First-principles data

When MoP2 [C2/m] is calculated with SevenNet-l3i5 (machine-learned potential), the formation energy per atom is -0.59 eV per atom.
When Pt12GaGeSn2 [I4/mmm, tetragonal] is calculated with DFT-PBE, the formation energy per atom is -0.36 eV per atom.